Calculated properties

hexagonal Ru (P63/mmc, No. 194), Hf substituting for Ru at the unstable stacking fault for 1/3[-12-10] slip on (10-10)
functional: r2SCAN meta-GGA
remark: not checked against measurements; the reference site may not be converged
E_seg at the site nearest the fault plane, negative for binding: -0.897 eV

cubic SiC (F-43m, No. 216), substitutional Ga on the Si site at the (111) intrinsic stacking fault, charge state -1
functional: r2SCAN (VASP)
remark: not checked against measurements; uncertain by about 0.01 eV from the potential step across the fault
dopant segregation energy at the site closest to the fault plane, taken from the side of the polar fault with the lower dopant energy, negative values meaning segregation is favored: 0.078 eV
minimum segregation energy over sites near the planar fault, for the side of the polar fault on which the defect has the lower energy, negative if bound to the fault: -0.028 eV